First-principles data

r2SCAN+rVV10 gives SrLaBi intermetallic in #129 an abs(CQ) for La of 69.5 MHz, a highest zero-field quadrupole resonance frequency of the La nuclei of 14.9 MHz, an electric field gradient Vzz at Bi of 3.39 ×10²¹ V/m², a Bi quadrupolar asymmetry parameter ηQ of 0.00, an abs(CQ) for Bi of 34.6 MHz and a highest zero-field quadrupole resonance frequency of the Bi nuclei of 5.76 MHz.

DFT (r2SCAN) gives CaNi4Ga4 intermetallic in #137 an abs(CQ) for Ni of 4.60 MHz, a highest zero-field quadrupole resonance frequency of the Ni nuclei of 2.30 MHz, an electric field gradient Vzz at Ga of -8.57 ×10²¹ V/m², a Ga quadrupolar asymmetry parameter ηQ of 0.40, an abs(CQ) for Ga of 35.4 MHz and a highest zero-field quadrupole resonance frequency of the Ga nuclei of 18.2 MHz.

DFT (r2SCAN) predicts that the calcium copper phosphide CaCuP in #187 has an abs(CQ) for Cu of 57.4 MHz, a highest zero-field quadrupole resonance frequency of the Cu nuclei of 28.7 MHz, an electric field gradient Vzz at P of -1.23 ×10²¹ V/m² and a P quadrupolar asymmetry parameter ηQ of 0.00.

DFT (r2SCAN) predicts that the tantalum niobium antimonide Ta2NbSb in #131 has an abs(CQ) for Nb of 3.84 MHz, a highest zero-field quadrupole resonance frequency of the Nb nuclei of 0.640 MHz, an electric field gradient Vzz at Sb of 1.69 ×10²¹ V/m², a Sb quadrupolar asymmetry parameter ηQ of 0.59, an abs(CQ) for Sb of 22.2 MHz and a highest zero-field quadrupole resonance frequency of the Sb nuclei of 6.29 MHz.

r2SCAN+rVV10 predicts that Br8KSbSr2 in #10 has an abs(CQ) for Sr of 15.8 MHz, a highest zero-field quadrupole resonance frequency of the Sr nuclei of 2.43 MHz, an electric field gradient Vzz at Sb of 6.34 ×10²¹ V/m², a Sb quadrupolar asymmetry parameter ηQ of 0.11, an abs(CQ) for Sb of 83.2 MHz and a highest zero-field quadrupole resonance frequency of the Sb nuclei of 24.9 MHz.

DFT (r2SCAN) gives Sr5Ga2Sb in I4/mcm an abs(CQ) for Sb of 39.7 MHz and a highest zero-field quadrupole resonance frequency of the Sb nuclei of 11.9 MHz.

DFT (r2SCAN) predicts that Ba2Cu6As3 in P-62m has an abs(CQ) for As of 33.3 MHz and a highest zero-field quadrupole resonance frequency of the As nuclei of 16.9 MHz.

r2SCAN+rVV10 predicts that Rb2Ce2ScS6 in C2/m has an abs(CQ) for Sc of 3.64 MHz and a highest zero-field quadrupole resonance frequency of the Sc nuclei of 0.736 MHz.

DFT (r2SCAN) gives Ni2IrPd in P4/mmm an abs(CQ) for Pd of 23.2 MHz and a highest zero-field quadrupole resonance frequency of the Pd nuclei of 6.97 MHz.

r2SCAN+rVV10 gives the barium aluminum lead hydride BaAlPbH in #156 an abs(CQ) for H of 0.038 MHz and a highest zero-field quadrupole resonance frequency of the H nuclei of 0.028 MHz.

DFT (r2SCAN) predicts that Y5Cu2Bi intermetallic in #140 has an abs(CQ) for Bi of 96.1 MHz and a highest zero-field quadrupole resonance frequency of the Bi nuclei of 16.0 MHz.

r2SCAN+rVV10 predicts that LaRbSe4Si in #4 has an abs(CQ) for La of 34.2 MHz, a highest zero-field quadrupole resonance frequency of the La nuclei of 7.03 MHz, an electric field gradient Vzz at Si of -0.92 ×10²¹ V/m² and a Si quadrupolar asymmetry parameter ηQ of 0.48.

r2SCAN+rVV10 predicts that the titanium vanadium selenide TiVSe4 in #12 has an abs(CQ) for V of 3.84 MHz and a highest zero-field quadrupole resonance frequency of the V nuclei of 0.810 MHz.

DFT (r2SCAN) gives the strontium palladium arsenide SrPdAs in #109 an abs(CQ) for As of 41.1 MHz and a highest zero-field quadrupole resonance frequency of the As nuclei of 21.1 MHz.

r2SCAN+U gives the manganese titanium tantalum oxide MnTiTaO6 in #102 an abs(CQ) for Ti of 22.6 MHz, a highest zero-field quadrupole resonance frequency of the Ti nuclei of 4.40 MHz, an electric field gradient Vzz at Ta of -24.7 ×10²¹ V/m², a Ta quadrupolar asymmetry parameter ηQ of 0.41, an abs(CQ) for Ta of 1892 MHz and a highest zero-field quadrupole resonance frequency of the Ta nuclei of 398 MHz.

DFT (r2SCAN) predicts that Zr3Ti2Pt3 intermetallic in #193 has an abs(CQ) for Ti of 12.3 MHz and a highest zero-field quadrupole resonance frequency of the Ti nuclei of 2.65 MHz.

DFT (r2SCAN) predicts that the bismuth gallium hafnium oxide BiGaHfO5 in #15 has an abs(CQ) for Ga of 13.6 MHz, a highest zero-field quadrupole resonance frequency of the Ga nuclei of 6.83 MHz, an electric field gradient Vzz at Hf of 18.5 ×10²¹ V/m², a Hf quadrupolar asymmetry parameter ηQ of 0.47, an abs(CQ) for Hf of 1505 MHz and a highest zero-field quadrupole resonance frequency of the Hf nuclei of 315 MHz.

r2SCAN+rVV10 gives Cl6Hg3S2Zr in #164 an abs(CQ) for S of 13.1 MHz, a highest zero-field quadrupole resonance frequency of the S nuclei of 6.56 MHz, an electric field gradient Vzz at Cl of 6.58 ×10²¹ V/m², a Cl quadrupolar asymmetry parameter ηQ of 0.38, an abs(CQ) for Cl of 13.0 MHz and a highest zero-field quadrupole resonance frequency of the Cl nuclei of 6.66 MHz.

r2SCAN+rVV10 gives MoO2Cl2 in Pmm2 an abs(CQ) for Cl of 23.5 MHz and a highest zero-field quadrupole resonance frequency of the Cl nuclei of 11.9 MHz.

DFT (r2SCAN) gives Ni6ZnGa in P4/mmm an abs(CQ) for Ga of 1.17 MHz and a highest zero-field quadrupole resonance frequency of the Ga nuclei of 0.586 MHz.

DFT (r2SCAN) gives ScRuZn in Imma an abs(CQ) for Ru of 72.2 MHz, a highest zero-field quadrupole resonance frequency of the Ru nuclei of 21.6 MHz, an electric field gradient Vzz at Zn of 7.86 ×10²¹ V/m², a Zn quadrupolar asymmetry parameter ηQ of 0.98, an abs(CQ) for Zn of 23.2 MHz and a highest zero-field quadrupole resonance frequency of the Zn nuclei of 6.16 MHz.

DFT (r2SCAN) gives the calcium rhodium aluminum boride Ca2Rh5AlB2 in #127 an abs(CQ) for Al of 4.75 MHz, a highest zero-field quadrupole resonance frequency of the Al nuclei of 1.43 MHz, an electric field gradient Vzz at B of -0.19 ×10²¹ V/m², a B quadrupolar asymmetry parameter ηQ of 0.69, an abs(CQ) for B of 0.184 MHz and a highest zero-field quadrupole resonance frequency of the B nuclei of 0.099 MHz.

DFT (r2SCAN) predicts that BMnOP in #26 has an abs(CQ) for B of 0.369 MHz, a highest zero-field quadrupole resonance frequency of the B nuclei of 0.187 MHz, an electric field gradient Vzz at P of -3.37 ×10²¹ V/m², a P quadrupolar asymmetry parameter ηQ of 0.78, an electric field gradient Vzz at O of 9.10 ×10²¹ V/m² and an O quadrupolar asymmetry parameter ηQ of 0.91.

r2SCAN+rVV10 predicts that the potassium indium zirconium chloride KInZrCl6 in #163 has an abs(CQ) for In of 39.0 MHz, a highest zero-field quadrupole resonance frequency of the In nuclei of 6.50 MHz, an electric field gradient Vzz at Zr of 0.57 ×10²¹ V/m², a Zr quadrupolar asymmetry parameter ηQ of 0.00, an abs(CQ) for Zr of 2.42 MHz and a highest zero-field quadrupole resonance frequency of the Zr nuclei of 0.727 MHz.